DFT results

LAK with a full core hole on r²SCAN geometries run on amorphous In-Ga oxide (In:Ga = 1:2), O atom (of a hydroxyl; neighbours Ga at 1.85 Å (which has 4 O), In at 2.35 Å (6 O), In at 2.49 Å (6 O); H at 1.013 Å; 1.01 Å from the defect) at interstitial H (charge +1; as a hydroxyl; nearest metals Ga at 2.4 Å, In at 2.8 Å, Ga at 2.8 Å, In at 3.0 Å and Ga at 3.1 Å), 1 eV broadening, energy scale calibrated to ZnO's measured peak (remark: not checked against measurements; a learned potential made the glass) finished: σ_peak (O K-edge absorption, 1st of 5 peaks) = 0.87 Mb, maximum cross-section σ_max of O K-edge absorption peak 2 of 5 = 0.93 Mb, O K-edge absorption cross section at the 3rd of 5 peaks = 1.23 Mb, O K-edge absorption cross section at the 4th of 5 peaks = 0.49 Mb, O K-edge absorption cross section at the 5th of 5 peaks = 0.38 Mb
r²SCAN with a full core hole run on amorphous In-Ga-Zn oxide (In:Ga:Zn = 1:1:2), mean spectrum of 8 random O atoms, defect-free, quenched sample 6, 1 eV broadening, energy scale calibrated to ZnO's measured peak (remark: not checked against measurements; a learned potential made the glass) finished: O K-edge peak absorption cross section (single peak) = 0.98 Mb
r²SCAN with a full core hole run on non-crystalline In-Zn oxide of metal composition In:Zn = 2:1, O atom (neighbours Zn at 2.12 Å (which has 4 O), In at 2.12 Å (6 O), In at 2.19 Å (6 O), In at 2.30 Å (6 O)), pristine structure from quench run 6, 1 eV line broadening, absolute energy scale set by the measured peak of ZnO (remark: not checked against measurements; a learned potential made the glass) finished: σ_peak (O K-edge absorption, 1st of 3 peaks) = 1.20 Mb, maximum cross-section σ_max of O K-edge absorption peak 2 of 3 = 0.83 Mb, O K-edge absorption cross section at the 3rd of 3 peaks = 0.54 Mb
r²SCAN with half a core hole run on amorphous Ga-Zn oxide (Ga:Zn = 2:1), O atom (neighbours Ga at 1.82 Å (which has 4 O), Ga at 1.94 Å (4 O), Ga at 1.95 Å (4 O); 1.69 Å from the defect) at an O vacancy (charge +2; the missing O was bonded to 2 Ga and 1 Zn; nearest metals Ga at 1.9 Å, Ga at 2.1 Å, Zn at 2.5 Å, Ga at 3.4 Å and Ga at 3.5 Å), 1 eV broadening, energy scale calibrated to ZnO's measured peak (remark: not checked against measurements; a learned potential made the glass) finished: σ_peak (O K-edge absorption, 1st of 2 peaks) = 1.56 Mb, maximum cross-section σ_max of O K-edge absorption peak 2 of 2 = 0.67 Mb
r²SCAN with half a core hole run on InGaZnO₄ (amorphous, low density, 5.53 g/cm³), O atom (neighbours Zn at 1.89 Å (which has 4 O), Zn at 1.94 Å (4 O), In at 2.19 Å (6 O), In at 2.21 Å (5 O)), pristine structure from quench run 5, 1 eV line broadening, absolute energy scale set by the measured peak of ZnO (remark: not checked against measurements; a learned potential made the glass) finished: σ_peak (O K-edge absorption, 1st of 3 peaks) = 0.84 Mb, maximum cross-section σ_max of O K-edge absorption peak 2 of 3 = 0.98 Mb, O K-edge absorption cross section at the 3rd of 3 peaks = 0.79 Mb
r²SCAN with a full core hole run on non-crystalline Ga-Zn oxide of metal composition Ga:Zn = 1:5, O atom (neighbours Zn at 1.85 Å (which has 3 O), Zn at 1.94 Å (4 O), Zn at 1.95 Å (4 O)), pristine structure from quench run 1, 1 eV line broadening, absolute energy scale set by the measured peak of ZnO (remark: not checked against measurements; a learned potential made the glass) finished: σ_peak (O K-edge absorption, 1st of 5 peaks) = 1.02 Mb, maximum cross-section σ_max of O K-edge absorption peak 2 of 5 = 0.57 Mb, O K-edge absorption cross section at the 3rd of 5 peaks = 0.59 Mb, O K-edge absorption cross section at the 4th of 5 peaks = 0.47 Mb, O K-edge absorption cross section at the 5th of 5 peaks = 0.39 Mb
r²SCAN with a full core hole run on amorphous Ga₂O₃ (a-Ga₂O₃), O atom (of a hydroxyl; neighbours Ga at 1.87 Å (which has 4 O), Ga at 2.22 Å (5 O); H at 0.969 Å; 0.97 Å from the defect) at interstitial H (charge +1; as a hydroxyl; nearest metals Ga at 2.4 Å, Ga at 2.7 Å, Ga at 3.1 Å, Ga at 3.3 Å and Ga at 3.3 Å), 1 eV smearing, energy calibration from the experimental ZnO peak position (remark: not checked against measurements; a learned potential made the glass) finished: σ_peak (O K-edge absorption, 1st of 4 peaks) = 1.60 Mb, maximum cross-section σ_max of O K-edge absorption peak 2 of 4 = 0.78 Mb, O K-edge absorption cross section at the 3rd of 4 peaks = 0.96 Mb, O K-edge absorption cross section at the 4th of 4 peaks = 0.42 Mb
r²SCAN with half a core hole run on In-Ga-Zn oxide (amorphous, 3:2:1 metal atomic ratio), O atom (neighbours Ga at 1.79 Å (which has 4 O), Zn at 2.01 Å (5 O), In at 2.06 Å (5 O)), pristine structure from quench run 6, 1 eV line broadening, absolute energy scale set by the measured peak of ZnO (remark: not checked against measurements; a learned potential made the glass) finished: σ_peak (O K-edge absorption, 1st of 3 peaks) = 0.91 Mb, maximum cross-section σ_max of O K-edge absorption peak 2 of 3 = 1.09 Mb, O K-edge absorption cross section at the 3rd of 3 peaks = 0.46 Mb
LAK with a full core hole on r²SCAN geometries run on amorphous In-Ga-Zn oxide (In:Ga:Zn = 2:3:1), O atom (neighbours Ga at 1.84 Å (which has 5 O), Ga at 1.87 Å (4 O)), defect-free, quenched sample 5, 1 eV broadening, energy scale calibrated to ZnO's measured peak (remark: not checked against measurements; a learned potential made the glass) finished: σ_peak (O K-edge absorption, 1st of 3 peaks) = 1.39 Mb, maximum cross-section σ_max of O K-edge absorption peak 2 of 3 = 0.64 Mb, O K-edge absorption cross section at the 3rd of 3 peaks = 0.41 Mb
r²SCAN with half a core hole run on amorphous In-Ga oxide (In:Ga = 2:1), O atom (neighbours Ga at 2.00 Å (which has 5 O), In at 2.08 Å (6 O), Ga at 2.14 Å (6 O), In at 2.19 Å (6 O)), defect-free, quenched sample 2, 1 eV broadening, energy scale calibrated to ZnO's measured peak (remark: not checked against measurements; a learned potential made the glass) finished: σ_peak (O K-edge absorption, 1st of 2 peaks) = 1.16 Mb, maximum cross-section σ_max of O K-edge absorption peak 2 of 2 = 0.81 Mb
LAK with a full core hole on r²SCAN geometries run on In-Ga-Zn oxide (amorphous, 3:1:2 metal atomic ratio), O atom (neighbours In at 2.09 Å (which has 5 O), In at 2.10 Å (5 O), In at 2.15 Å (5 O)), pristine structure from quench run 6, 1 eV line broadening, absolute energy scale set by the measured peak of ZnO (remark: not checked against measurements; a learned potential made the glass) finished: σ_peak (O K-edge absorption, 1st of 5 peaks) = 1.18 Mb, maximum cross-section σ_max of O K-edge absorption peak 2 of 5 = 0.66 Mb, O K-edge absorption cross section at the 3rd of 5 peaks = 0.68 Mb, O K-edge absorption cross section at the 4th of 5 peaks = 0.33 Mb, O K-edge absorption cross section at the 5th of 5 peaks = 0.43 Mb
LAK with a full core hole on r²SCAN geometries run on amorphous In-Ga-Zn oxide (In:Ga:Zn = 1:4:1), O atom (neighbours Ga at 1.83 Å (which has 5 O), Ga at 1.93 Å (6 O), Zn at 2.10 Å (4 O), Ga at 2.12 Å (5 O); 3.88 Å from the defect) at an O vacancy (charge +2; the missing O was bonded to 1 In, 1 Ga and 1 Zn; nearest metals Zn at 2.2 Å, In at 2.4 Å, Ga at 2.7 Å, Ga at 3.2 Å and Ga at 3.8 Å), 1 eV broadening, energy scale calibrated to ZnO's measured peak (remark: not checked against measurements; a learned potential made the glass) finished: σ_peak (O K-edge absorption, 1st of 3 peaks) = 1.08 Mb, maximum cross-section σ_max of O K-edge absorption peak 2 of 3 = 0.71 Mb, O K-edge absorption cross section at the 3rd of 3 peaks = 0.58 Mb